Simulation summary

crystal & system & functional & remark & result \\
\hline
SiHI2 adsorbed on Si-terminated IrSi(011) (axes b < a < c) & - & RPBE//rev-vdW-DF2 & the same calculation in rev-vdW-DF2 missed its lab check; some starts fell apart, so it may be short-lived & formation energy (against HI(g), SiH4(g) and H2(g)) -2.31 eV \\
H adatom on Ru(0001) precovered with 10.1 H atoms per nm² & 1.59 nm² cell & rev-vdW-DF2 & this method missed its lab check on clean surfaces; the search may have missed a lower arrangement of the layer & formation energy (against H2(g)) -0.54 eV \\
Mo(CO)4 adsorbed on Si-terminated Mo5Si3(110) & - & r2SCAN+rVV10//rev-vdW-DF2 & the same calculation in rev-vdW-DF2 missed its lab check & formation energy (against Mo(s), CH4(g), H2O(g) and H2(g)) 6.60 eV \\
surface-bound SiBr on (210)-oriented HfSi (silicon termination, axial lengths b < c < a) & - & optB88-vdW//rev-vdW-DF2 & the same calculation in rev-vdW-DF2 missed its lab check; some starts fell apart, so it may be short-lived & formation energy (against SiH4(g), HBr(g) and H2(g)) -1.47 eV \\